Simulation summary

According to r²SCAN, hafnium germanate (I41/a, tetragonal) has an enthalpy of formation of -2.83 eV per atom.

According to r²SCAN, ferroelectric lithium niobate has an enthalpy of formation of -2.80 eV per atom. Measurements on it find a formation enthalpy of -1338 kJ/mol.

At the r²SCAN+rVV10 level, TlF3·H2O (Cm, monoclinic) shows an enthalpy of formation of -1.63 eV per atom.

According to r²SCAN, Y3Ir4Pb2 (I4/mmm, tetragonal) has an enthalpy of formation of -0.49 eV per atom.

At the HSE level, Rb12SiTe3F10 (Im-3m, cubic) shows an enthalpy of formation of -2.37 eV per atom.

According to r²SCAN, MnCoPtGe (F-43m, cubic) has an enthalpy of formation of -0.36 eV per atom.

According to GGA-PBEsol, half-Heusler TiNiGe (F-43m, cubic) has an enthalpy of formation of -0.74 eV per atom.

According to r²SCAN+rVV10, PdAuBi3 (P21/m) has an enthalpy of formation of -0.09 eV per atom.

According to r²SCAN, ThCo3 (P21/m) has an enthalpy of formation of 0.06 eV per atom.

At the HSE06+D3 level, copper selenophosphate (I-42m, tetragonal) shows an enthalpy of formation of -0.22 eV per atom.

At the r²SCAN+U+rVV10 level, nickel nitrate (P21/c, monoclinic) shows an enthalpy of formation of -0.59 eV per atom. As measured, Ni(NO3)2 (phase not stated) has a formation enthalpy of -102.2 kcal/mol (298 K).

At the r²SCAN level, Th4Mg3Si2 (Amm2) shows an enthalpy of formation of -0.20 eV per atom.

According to r²SCAN+U, SrLa3MgCoO8 (Amm2) has an enthalpy of formation of -3.11 eV per atom.

At the r²SCAN level, Nb2Pb2C (P-3m1) shows an enthalpy of formation of -0.25 eV per atom.

At the r²SCAN level, KLiLa4Ge2Te3 (P3m1, trigonal) shows an enthalpy of formation of -1.37 eV per atom.

According to HSEsol, Mg13InTe7Se7 (R3, rhombohedral) has an enthalpy of formation of -1.12 eV per atom.